Calculated properties

According to PBEsol, Hf3TiBi2As2 (P-6m2) has a theoretical VBM–CBM gap of 0.00 eV. At the MACE-MPA-0 (machine-learned potential) level, Pt7VGe2 (I4/mmm) shows an elastic tensor component C44 of 68.41 GPa, a Poisson's ratio (Hill) of 0.352, an aggregate compressional wave velocity VP of 4.170 km s⁻¹, a shear sound speed (polycrystalline) of 1.993 km s⁻¹ and a Debye temperature from elastic constants of 263.9 K.